Diffusion of the Si_{Y}-V_{Y} complex in rhombohedral YOF (R-3m) (2- charge state) was studied in DFT-r2SCAN, where its migration barrier (within the (0 0 1) plane) equals 3.00 eV, its top of the highest hop in which the guest moves equals 2.17 eV and its upper bound on the migration barrier (in all three dimensions) equals 5.47 eV. Within RPA+ on r2SCAN's orbitals, Au migration by the interstitial mechanism in InGaAs2 (ordered zinc-blende, charge +1) is found to have a migration barrier (within the (0 0 1) plane) of 0.43 eV. Diffusion of the N_{Si}-V_{Si} complex in 4H-SiC (2- charge state, unpaired electrons: 1) was studied in CCSD(T) embedded in RPA+ (remark: The program warned of gap_may_close and lost_moment; The region's orbitals weren't clearly set apart from the rest in both structures, so the two regions may not be alike; this method missed its lab check), where its migration barrier (within the (0 0 1) plane) equals 6.27 eV. Within DFT-r2SCAN, Ti migration by the interstitial mechanism in Si3N4 (β-phase, charge +2, unpaired electrons: 2) (remark: this method missed its lab check) is found to have a migration barrier (along [0 0 1]) of 0.67 eV. Within CCSD(T) embedded in RPA+, N hopping between interstitial positions in GaSb (1- charge state) (remark: r2SCAN's barrier changed by -0.35 eV from the smaller supercell to the larger, so it may not be converged in the cell's size; The final single points moved r2SCAN's barrier by +0.31 eV, so it depends on the k-points, or on which electronic state a run finds; HSE06's own value at that k-point differs by 0.32 eV from that with the cell's usual sampling, so the defect's levels disperse or its state differs; The region's orbitals weren't clearly set apart from the rest in both structures, so the two regions may not be alike; The program warned of embedding_orbital_count_uncertain) is found to have a migration barrier (in all three dimensions) of 1.19 eV. Within HSE06 on a learned potential's paths, Ba migration by the interstitial mechanism in Ba3Sc2O5S (P4/mmm) (charge: 2, path: the easiest) is found to have a migration barrier of 0.18 eV. Cu hopping between interstitial positions in chalcopyrite CuBS2 (ion charge: 1, path: the easiest) was studied in r2SCAN on a learned potential's paths, where its migration barrier equals 0.09 eV. Pt hopping between interstitial positions in zinc blende BAs (neutral charge state) was studied in CCSD(T) embedded in RPA+ (remark: r2SCAN's value in the smaller cell, where this and the later corrections are taken, differs from the larger cell's by 0.21 eV; The region's orbitals weren't clearly set apart from the rest in both structures, so the two regions may not be alike; this method missed its lab check), where its migration barrier (in all three dimensions) equals 1.02 eV. Within DFT-r2SCAN, B migration by the interstitial mechanism in HfO2 (Pca21) (polar orthorhombic, charge -1) is found to have a migration barrier (along [1 0 0]) of 1.21 eV, a upper bound on the migration barrier (within the (0 1 0) plane) of 1.71 eV and a upper bound on the migration barrier (in all three dimensions) of 2.22 eV. Diffusion of the Ge_{Al}-V_{Al} complex in θ-Al2O3 (C2/m) (2- charge state) was studied in DFT-HSE06, where its migration barrier (along [0 1 0]) equals 3.17 eV and its top of the highest hop in which the guest moves equals 3.17 eV. Within RPA+ on HSE06's orbitals, Ni hopping between interstitial positions in cuprite Cu2O (1+ charge state, unpaired electrons: 1) (remark: this method missed its lab check) is found to have a migration barrier (in all three dimensions) of 0.30 eV. Sr vacancy migration in ZrSr6O8 (Fm-3m) (ion charge: 2, path: the easiest) was studied in HSE06 on a learned potential's paths, where its migration barrier equals 1.03 eV.